{"compound": "LaZnPO", "space_group": "P4/nmm, No. 129", "method": "r²SCAN", "hole effective mass m_h* harmonically averaged over directions [m_0]": 0.439}
{"compound": "aluminum gallium nitride Al4GaN5", "space_group": "R-3m, No. 166", "method": "GGA-PBEsol", "hole effective mass m_h* harmonically averaged over directions [m_0]": 0.939}
{"compound": "Pb5SSe4", "space_group": "Immm", "system": "+1.2% uniaxial strain along [001]", "method": "r²SCAN", "hole effective mass m_h* harmonically averaged over directions [m_0]": 0.142, "strain energy [meV/atom]": 0.748, "axial stress under uniaxial loading (tensile positive) [GPa]": 0.707}
{"compound": "Hf2GeO6", "space_group": "P-3m1, No. 164", "method": "GGA-PBE", "hole effective mass m_h* harmonically averaged over directions [m_0]": 1.024}
{"compound": "Tl2TeCl6", "space_group": "Fm-3m, No. 225", "system": "+1% strain applied along the [001] axis", "method": "GGA-PBE", "hole effective mass m_h* harmonically averaged over directions [m_0]": 4.996}
{"compound": "Mo4SSe7", "space_group": "P3m1, No. 156", "system": "+1.6% equibiaxial strain in (0001), other strain components zero", "method": "optB88-vdW", "hole effective mass m_h* harmonically averaged over directions [m_0]": 0.969}
{"compound": "MnNiF4", "space_group": "Cmmm", "method": "GGA-PBE", "remark": "doubtful", "hole effective mass m_h* harmonically averaged over directions [m_0]": 3.063}
{"compound": "indium gallium aluminum oxide In2GaAlO6", "space_group": "Cm, No. 8", "system": "biaxially strained by +4.5% in the (001) plane", "method": "GGA-PBEsol", "remark": "doubtful", "hole effective mass m_h* harmonically averaged over directions [m_0]": 2.696}
{"compound": "MgCd3SSe3", "space_group": "R3m", "method": "optB88-vdW", "hole effective mass m_h* harmonically averaged over directions [m_0]": 0.274}
{"compound": "aluminum indium gallium arsenide AlIn2GaAs4", "space_group": "P-42m, No. 111", "system": "+1.6% strain along the [001] axis, no transverse cell relaxation", "method": "rSCAN", "hole effective mass m_h* harmonically averaged over directions [m_0]": 0.101}
{"compound": "Al3As2Sb", "space_group": "P3m1, No. 156", "method": "LDA", "hole effective mass m_h* harmonically averaged over directions [m_0]": 0.235, "shear modulus (VRH average) [GPa]": 38.39, "VRH Young's modulus [GPa]": 96.62, "elastic modulus C11 [GPa]": 124.2, "elastic modulus C12 [GPa]": 40.49}
{"compound": "lithium bismuthate", "space_group": "R-3, No. 148", "method": "optB88-vdW", "hole effective mass m_h* harmonically averaged over directions [m_0]": 3.275}
{"compound": "magnesium cadmium oxide Mg2CdO3", "space_group": "Immm, No. 71", "system": "+3% equibiaxial strain in (001), other strain components zero", "method": "GGA-PBEsol", "hole effective mass m_h* harmonically averaged over directions [m_0]": 1.201, "strain energy [meV/atom]": 19.47, "average in-plane stress (σ_xx + σ_yy)/2 (tensile > 0) [GPa]": 9.396}
{"compound": "c-boron nitride", "system": "under 3 GPa", "method": "revPBE", "hole effective mass m_h* harmonically averaged over directions [m_0]": 0.525}
{"compound": "W2Mo2Se7Te", "space_group": "P3m1", "method": "PBE+D3(BJ)", "hole effective mass m_h* harmonically averaged over directions [m_0]": 1.308}
{"compound": "gamma-P3N5", "space_group": "Imm2", "system": "-1.2% biaxial strain in the (001) plane", "method": "LDA", "remark": "doubtful", "hole effective mass m_h* harmonically averaged over directions [m_0]": 0.990}